Calculated properties

Sb4O4SeS in Pm
functional: HSE06+D3(BJ)
remark: doubtful
hole effective mass (harmonic mean over directions): 6.713 m_e

LaLuO₃ (lanthanum lutetium oxide) in No. 31
functional: MVS
hole effective mass (harmonic mean over directions): 3.402 m_e

Sr3AsClBr2 in P4/mmm
functional: LAK
hole effective mass (harmonic mean over directions): 0.448 m_e

Cd1 Ge3 I8 in No. 166
functional: rVV10
hole effective mass (harmonic mean over directions): 0.843 m_e
Hill shear modulus: 9.12 GPa
VRH Young's modulus: 23.64 GPa
elastic constant C11: 37.84 GPa
elastic constant C12: 13.73 GPa
elastic constant C13: 11.16 GPa

ZnSiN₂ (zinc silicon nitride) in No. 166
functional: GLLB-SC
hole effective mass (harmonic mean over directions): 0.710 m_e

Mg3 O4 V1 in No. 13
functional: GGA-PBEsol
remark: doubtful
hole effective mass (harmonic mean over directions): 3.305 m_e

In1 La1 Rb2 S4 in No. 10
functional: LDA
hole effective mass (harmonic mean over directions): 0.591 m_e

Ba1 In2 O4 in No. 11
functional: HISS+SOC
remark: doubtful
hole effective mass (harmonic mean over directions): 1.394 m_e

Al2 Ga3 N3 O3 in No. 25
functional: r²SCAN
remark: doubtful
hole effective mass (harmonic mean over directions): 2.334 m_e

O4 Pt1 Se1 in No. 82
functional: optB86b-vdW
remark: doubtful
hole effective mass (harmonic mean over directions): 2.841 m_e

CaIn₂S₄ (calcium indium sulfide) in No. 66
functional: GGA-PBEsol
hole effective mass (harmonic mean over directions): 0.674 m_e
Hill shear modulus: 20.91 GPa
VRH Young's modulus: 53.62 GPa
νH: 0.282
longitudinal sound speed in the polycrystalline material: 4.142 km/s

Hf1 S5 Se1 Sn2 in No. 156
functional: LDA
hole effective mass (harmonic mean over directions): 2.693 m_e

ordered Sr₀.₅Ca₀.₅O in No. 62
functional: r²SCAN
remark: doubtful
hole effective mass (harmonic mean over directions): 1.393 m_e

Hg1 Mg5 S2 Te4 in No. 156
functional: GGA-PBEsol
hole effective mass (harmonic mean over directions): 0.251 m_e

Cd1 Mg1 S4 Zn2 in No. 156
functional: r2SCAN+D3(BJ)
hole effective mass (harmonic mean over directions): 0.604 m_e

Ga1 La1 Se1 Te1 in No. 26
functional: r²SCAN
hole effective mass (harmonic mean over directions): 0.256 m_e
frequency of the highest optical mode at Γ in the computed cell: 203.4 cm-1
formation energy referenced to the Pmc21 phases of LaGaSe₂ and LaGaTe₂: -0.534 meV per atom

Ca6TiO8 in Fm-3m
functional: SCAN
hole effective mass (harmonic mean over directions): 1.260 m_e

In1 O6 Sb1 Sr2 in No. 12
functional: HSE
remark: doubtful
hole effective mass (harmonic mean over directions): 1.697 m_e

TaSbO5 in P4/n
functional: GGA-PBEsol
hole effective mass (harmonic mean over directions): 2.533 m_e
Hill shear modulus: 43.57 GPa
VRH Young's modulus: 105.8 GPa
elastic constant C11: 96.89 GPa
elastic constant C12: 15.92 GPa
elastic constant C13: 43.72 GPa

Ba3 Ge1 O5 in No. 215
functional: HSE
remark: doubtful
hole effective mass (harmonic mean over directions): 1.026 m_e

ordered Mg₀.₇₅Zn₀.₂₅Se in No. 65
functional: mBJ
remark: doubtful
hole effective mass (harmonic mean over directions): 0.658 m_e

Na2PbGeTe3Se in Cm
functional: r²SCAN
hole effective mass (harmonic mean over directions): 0.503 m_e
frequency of the highest optical mode at Γ in the computed cell: 259.3 cm-1
formation energy referenced to the Cm phases of Na₂PbGeSe₄ and Na₂PbGeTe₄: -5.993 meV per atom

B2 Ca1 S4 in No. 66
functional: r2SCAN+rVV10
remark: doubtful
hole effective mass (harmonic mean over directions): 0.625 m_e

Ba1 Ca2 Sn2 Sr1 in No. 31
functional: GLLB-SC
hole effective mass (harmonic mean over directions): 0.396 m_e